Simulation summary

Na3MoO3F3 (space group R3), neutral Na vacancy (site 2 of 3), 30-atom cell, from the pure elements by DFT-PBEsol → defect formation energy 5.54 eV
Al2BP2As(11-20) surface (space group P3m1), t_film = 7.4 Å by TM (remark: doubtful: it includes the strain energy of another functional's geometry) → surface energy 0.90 J/m²